First-principles data

Q: What does PBE0-D3(BJ)/SMD//B3LYP-D4 give for aqueous Si-O scission with HF$_2$⁻ as the etching species (SiH(GeH$_3$)$_2$-OH cluster for SiGe) (3 further explicit waters, etchant at 1 mol/L, associative path) (remark: this method missed its lab check)?
A: The Gibbs free energy barrier at 25 °C (largest rise from the reactants or any preceding minimum) is 58.0 kJ/mol and the per-bond log10 TST rate (rate in s⁻¹) for 1 M etchant at T = 25 °C is 2.6.

Task: estimate the ωB97M-V/SMD//B3LYP-D4 result for the Si-C bond-breaking step in the aqueous etch of Si(OH)F$_2$-CH$_3$ (low-k organosilicate glass cluster model) by two HF (3 further explicit waters, etchant at 1 mol/L, its parts already together, a second alternative to the lowest path found, associative path) (remark: this method missed its lab check).
Answer: Gibbs free energy barrier at 25 °C (largest rise from the reactants or any preceding minimum) 149.1 kJ/mol

Task: estimate the PBE0-D3(BJ)/SMD//B3LYP-D4 result for the H$_3$PO$_4$-aided breaking of the Si-Si bond by H2O under aqueous conditions in silicon modeled as the cluster SiH(OH)$_2$-SiH$_3$ (3 further explicit waters, etchant at 1 mol/L, an alternative to the lowest path found, associative path) (remark: this method missed its lab check).
Answer: Gibbs free energy barrier at 25 °C (largest rise from the reactants or any preceding minimum) 98.8 kJ/mol

Q: What does ωB97M-V/SMD//B3LYP-D4 give for NH$_3$-mediated hydrolytic Ge–Ge scission of GeH(GeH$_3$)$_2$-GeH$_3$, a cluster model for germanium, in water (3 further explicit waters, etchant at 1 mol/L, direct path with no adduct) (remark: this method missed its lab check; ωB97M-V's barriers for Ge and SiGe are far above those from measured etch rates)?
A: The Gibbs free energy barrier at 25 °C (largest rise from the reactants or any preceding minimum) is 148.2 kJ/mol, the per-bond log10 TST rate (rate in s⁻¹) for 1 M etchant at T = 25 °C is -13.2 and the log10 of the bimolecular Eyring rate constant per bond (L mol⁻¹ s⁻¹, 25 °C, dilute limit) is -13.2.